Calculated properties

## InGaZnO$_{4}$ in a low-density amorphous state at 4.75 g/cm³, Ga atom (bonded to 4 O; 3.60 Å from the defect) at interstitial H (charge -1; as H on metal; nearest metals Ga at 1.6 Å, In at 2.3 Å, Zn at 2.7 Å, Ga at 3.0 Å and Ga at 3.0 Å)
r²SCAN results
remark: such values missed their lab check; a learned potential made the glass; usually not the lowest form at this charge; includes a lasting rearrangement of the glass; the sign means little, as η is near 1
nuclear quadrupole coupling constant C_Q of ⁷¹Ga: 14.8 MHz
quadrupolar asymmetry parameter η$_{Q}$: 0.92